Q: What does DFT-PBEsol give for monoclinic Ge3Si5 (No. 8) (+2% strain applied along the [100] axis)?
A: The longest Si–neighbour distance in the first coordination sphere is 2.429 Å and the average Poisson strain is -0.343 %.

Q: What does DFT (LDA) give for sinoite (disilicon dinitride oxide) (-1% strain applied along the [100] axis)?
A: The longest Si–neighbour distance in the first coordination sphere is 1.724 Å and the average Poisson strain is 0.213 %.

Q: What does DFT-PBEsol give for bridgmanite (magnesium metasilicate) (No. 62) (-0.75% strain applied along the [100] axis)?
A: The longest Si–neighbour distance in the first coordination sphere is 1.810 Å and the average Poisson strain is 0.177 %.

Q: What does DFT-PBE give for monoclinic Si5GeN8 (No. 6) ((001) biaxial strain, ε = +3%)?
A: The longest Si–neighbour distance in the first coordination sphere is 1.804 Å and the out-of-plane strain ε_⊥ for the (001) orientation is -2.143 %.

Q: What does DFT-PBEsol give for C49-titanium disilicide ((001) biaxial strain, ε = -0.75%)?
A: The longest Si–neighbour distance in the first coordination sphere is 3.092 Å and the out-of-plane strain ε_⊥ for the (001) orientation is 0.410 %.

Task: estimate the DFT (LDA) result for CeYCo4Si4 (C2/m) (+1% biaxial strain in the (001) plane).
Answer: longest Si–neighbour distance in the first coordination sphere 2.524 Å and out-of-plane strain ε_⊥ for the (001) orientation -0.750 %

Q: What does DFT-PBE give for orthorhombic titanium orthosilicate (No. 65) (+2% strain applied along the [001] axis)?
A: The longest Si–neighbour distance in the first coordination sphere is 1.842 Å and the average Poisson strain is -0.627 %.

Q: What does DFT-PBEsol give for Pt7PdGeSi7 (Pm) (+2% biaxial strain in the (001) plane)?
A: The longest Si–neighbour distance in the first coordination sphere is 2.960 Å and the out-of-plane strain ε_⊥ for the (001) orientation is -1.964 %.